Simulation summary

| formula | symmetry | functional | result |
|---|---|---|---|
| Al2TaNbO8 | Imm2 | hybrid DFT (HSE06) | mass per unit volume 6.145 g/cm³; average nearest-neighbor distance ⟨d_NN⟩ 1.894 Å; lattice constant a 6.457 Å; unit cell dimension b 6.468 Å; lattice parameter c 5.899 Å; average distance d_avg from Nb to the 6 nearest atoms 1.977 Å |
| LaHf2Al4 | I4/mmm | hybrid DFT (HSE06) | computed E_g 0.00 eV |
| Ga3AlNAs3 | P3m1 | DFT (LDA) | mean density of states in a window of roughly ±0.2 eV centred on E_F 0.076 states/eV per atom |
| W2NbMo5 | C2/m | MACE-MPA-0 (machine-learned potential) | modulus of rigidity (Hill average) 118.2 GPa; E_Hill 314.8 GPa; ν (Hill average) 0.332; longitudinal sound speed in the polycrystalline material 6.223 km/s; transverse sound velocity v_t of the polycrystalline aggregate 3.123 km/s; Debye temperature from elastic constants 413.0 K |